Ca2CdSb2 (010) surface (space group Cmc21, #36), slab thickness = 8.6 Å by HSE12+SOC → VBM depth below vacuum 3.46 eV
Y2Sc3GaN6 (100) surface (space group C2/m, #12), slab thickness = 20.6 Å by rVV10 → calculated minimum direct band gap 0.302 eV
YHBr2 (space group R3m, #160), neutral interstitial H (H_i), supercell size: 28 atoms by DFT (LDA) (remark: doubtful) → cell spin magnetic moment 0.333 μB, largest single-site spin moment (m_max) 0.039 μB
Ti7C2N5 (space group R-3m, #166) by GFN1-xTB (tight binding) → GH 110.7 GPa, modulus of elasticity (Hill average) 288.2 GPa, c11 394.9 GPa, c12 167.1 GPa, c13 164.3 GPa, c33 395.6 GPa
CaPdIn5 (space group P4/mmm, #123), neutral vacancy on the In sublattice (V_In) (12-fold site), supercell size: 28 atoms by rMS-RPBEl → electronic DOS in a window of about ±0.4 eV centered on the Fermi energy 0.376 states/eV per atom
Ta4ReWMn2 (space group Pmm2, #25) by DFT-r2SCAN → ΔHf -0.18 eV/atom
BaIrIn2 (space group R3m), (11-20) surface, 4.7 Å film by DFT-r2SCAN → WF 2.81 eV
chalcopyrite AgInSe2 (space group I-42d, #122), Si dopant on an In site (Si_In), 1 in every 10 substituted by LAK (remark: doubtful: it includes the strain energy of another functional's geometry) → substitution energy 2.16 eV